{"formula": "InGaZnO₄ (amorphous, low density, 5.24 g/cm³)", "case": "O atom (neighbours In at 2.12 Å (which has 4 O), In at 2.15 Å (5 O), Zn at 2.15 Å (4 O); 2.22 Å from the defect) at an O vacancy (charge +2; the missing O was bonded to 1 In, 1 Ga and 1 Zn; nearest metals In at 1.8 Å, Zn at 2.1 Å, Ga at 2.5 Å, Zn at 2.8 Å and Zn at 3.1 Å)", "xc": "r2SCAN", "remark": "not checked against measurements; a learned potential made the glass; includes a lasting rearrangement of the glass; without the cell's charged background, about 0.2 eV higher per unit of positive charge; with the core hole its sign may differ", "O 1s XPS binding energy shift (initial-state approximation) referenced to the mean of all O sites in the defect-free film [eV]": 0.68, "defect-induced initial-state shift in the O 1s binding energy of the same atom [eV]": 0.91}